Computed values

| crystal | space group | functional | formation energy [eV/atom] |
|---|---|---|---|
| Hf4 S8 Te2 Zr1 | P3m1, No. 156 | r2SCAN | -1.6 |